Simulation summary

crystal, case, theory, net upward shift of the silicon atom 37.79 fs into the trajectory [angstrom], net upward shift of the silicon atom 48.19 fs into the trajectory [angstrom], net upward shift of the silicon atom 58.22 fs into the trajectory [angstrom], net upward shift of the silicon atom 71.94 fs into the trajectory [angstrom], net upward shift of the silicon atom 84.36 fs into the trajectory [angstrom]
"bare α-quartz SiO2(0001), closed by siloxane bridges", "recoil ejection of Si from the surface, single trajectory, Si bonded to 4 O atoms of the slab and 0.63 Å lower than the highest atom, given 26.31 eV of kinetic energy along the outward normal, 1.44 nm² supercell, T = 0 K", r2SCAN molecular dynamics, 3.56, 4.09, 4.53, 5.06, 5.50